| formula | symmetry | method | remark | formation energy [eV per atom] | experimental value |
|---|---|---|---|---|---|
| V6CrMo3 | Amm2 | PET-OMat-S (machine-learned potential) | - | -0.1 | - |
| CaCs₂I₄ | I4/mmm | r2SCAN+D3(BJ) | - | -2.0 | - |
| Ba2NiCuAs2 | P-6m2 | optB86b-vdW | doubtful: it includes the strain energy of another functional's geometry | -0.8 | - |
| Ba2IrCu | R3m | PBEsol | - | -0.1 | - |
| half-Heusler PtScSb | F4̄3m | r2SCAN | - | -1.3 | - |
| MoCu | Amm2 | PET-OMat-S (machine-learned potential) | - | 0.3 | - |
| WTiVSi₆ | P2 | PET-OMAD-S (machine-learned potential) | - | -0.6 | - |
| Zn₄ScMg | Pmmm | PBEsol | - | -0.2 | - |
| Cs2CaS2 | Ibam | PET-OMAD-S (machine-learned potential) | - | -1.5 | - |
| LN-type zinc metatitanate | - | HSE06 | doubtful: it includes the strain energy of another functional's geometry | -2.5 | ZnTiO3 (R-3): formation enthalpy = -309.1 kcal/mol (298 K) |
| AgIn₂Ni₃ | P6/mmm | r2SCAN | - | 0.0 | - |
| RhPtW | P4/nmm | PBEsol | - | -0.1 | - |
| InTlCs₂Br₄ | P2/m | r2SCAN+SOC | - | -1.5 | - |
| ZnCo₄Ti₃ | R3̄m | r2SCAN+rVV10 | - | -0.4 | - |
| BaCuAlSi2 | I-4m2 | SevenNet-l3i5 (machine-learned potential) | - | -0.3 | - |
| SrZn2SnSi | I4mm | WC | doubtful: it includes the strain energy of another functional's geometry | -0.3 | - |
| ZnAu₃ | Cmmm | r2SCAN | - | -0.1 | - |
| LaLi₃As₂ | P3̄m1 | r2SCAN | - | -1.2 | - |
| TaTiVSi6 | Fmm2 | LDA | doubtful: it includes the strain energy of another functional's geometry | -0.5 | - |
| Al₂PdPt | Fm3̄m | revTPSS | - | -0.9 | - |
| Ti₂LaKO₆ | C2/m | LDA | doubtful: it includes the strain energy of another functional's geometry | -3.3 | - |
| CaZr2Ru2 | I4/mmm | r2SCAN | - | -0.2 | - |
| ordered Cd₀.₅Hg₀.₅S₀.₂₅Te₀.₇₅ | Pmm2 | PET-OMAD-S (machine-learned potential) | - | -0.3 | - |
| ZrAuAl | F-43m | LDA | - | -0.7 | - |
| AgCd | R3̄m | PET-OMat-S (machine-learned potential) | - | 0.0 | AgCd (Pm-3m): formation enthalpy = -10.9 kJ/mol (298 K) |
| ordered Ga₀.₅In₀.₅P | C2/m | LDA | - | -0.2 | - |
| Mo2IrZn | P4/mmm | PBEsol | - | 0.0 | - |
| AlTa₂ZrC₂ | P6₃mc | SCAN | doubtful: it includes the strain energy of another functional's geometry | -0.7 | - |
| Al₆AgCa | P4/mmm | AM05 | doubtful: it includes the strain energy of another functional's geometry | -0.1 | - |
| CsFeF6 | R-3m | r2SCAN+rVV10 | - | -2.4 | - |
| AlVTiN | P6̄m2 | MS-B86bl | - | -0.9 | - |
| ordered Ba₀.₅Ca₀.₅AuBi | P3̄m1 | BLYP | doubtful: it includes the strain energy of another functional's geometry | -0.8 | - |